At the HSE06@PBE level, silicon carbide in P63mc (initial structure: P63mc, variant 1) shows a calculated VBM–CBM gap of 2.92 eV. Measurements on SiC (phase not stated) find a band gap of 2.9 eV.
At the LDA level, In2SnGeO6 in R3 shows a calculated VBM–CBM gap of 1.36 eV.
According to HSE06, In3NPAs in P3m1 has a calculated VBM–CBM gap of 0.00 eV.
At the AM05 level, PdRb2Te2 in Immm shows a calculated VBM–CBM gap of 0.56 eV.
According to LDA (VWN), boron nitride in Fmm2 (biaxial ε_∥ = -1.2%, (010) plane) has a calculated VBM–CBM gap of 3.28 eV. When unstrained BN (h-BN, P63/mmc) is measured, the band gap is 5.9 eV (approximate).
At the HSE06@PBE level, YGa3In2N6 in P3m1 shows a calculated VBM–CBM gap of 1.59 eV.
According to rev-vdW-DF2, NbTaAg2O6 in R3 (biaxial ε_∥ = -2%, (0001) plane) has a calculated VBM–CBM gap of 1.65 eV.
According to optB88-vdW, MoSTe in R3m (+2% uniaxial strain along [1-100]) has a calculated VBM–CBM gap of 0.40 eV.
According to PBE, V3Hf in P4/mmm has a calculated VBM–CBM gap of 0.00 eV.
According to r2SCAN, Sn3S2Se in C2/m (Immm site ordering) has a calculated VBM–CBM gap of 0.00 eV.
According to GW (G0W0@PBE), Ga4Te3S in P3m1 (-3% biaxial strain in the (0001) plane, other dimensions held) has a calculated VBM–CBM gap of 0.87 eV.
At the WC level, Al2InN3 in Immm shows a calculated VBM–CBM gap of 2.49 eV.